Formula; Symmetry; System; Theory; Remark; Result
rutile (TiO2); -; rhodium incorporated on the titanium sublattice (Rh_Ti), q = +1, S = 1, approx. Cs point group; r2SCAN on HSE06 geometries; -; "N↑ − N↓ summed over all O atoms 1.01 electrons; N↑ − N↓ summed over all Rh atoms 1.02 electrons; N↑ − N↓ summed over all Ti atoms -0.03 electrons"
monoclinic ZrO2; P21/c; Y on Zr's site, charge 0, spin 1/2, about C1 symmetry; r2SCAN on HSE06 geometries; a lower, rearranged state exists; "N↑ − N↓ summed over all O atoms 1.05 electrons; N↑ − N↓ summed over all Y atoms -0.01 electrons; N↑ − N↓ summed over all Zr atoms -0.05 electrons"